Simulation summary

Calculations on a Pca2_1 Hf0.5Zr0.5O2 (001) slab in vacuum (6 cation layers) (P ∥ c, Hf/Zr layer-ordered, 1×2 supercell, passivated by 2 OH⁻ on the +P face and 2 H⁺ on the −P face, 2 Dy_Hf + 1 V_O per 53 Å², dopants in the top cation layer of the +P face) with r2SCAN+rVV10 (remark: this method missed its lab check; includes a lasting rearrangement of the host; includes the doped film's leaving its phase with the dopants in the middle; includes a move of the O vacancy to the surface with the dopants in the middle) yield an E_seg(Dy) vs. slab center, negative means segregation is favored of -0.072 eV per Dy.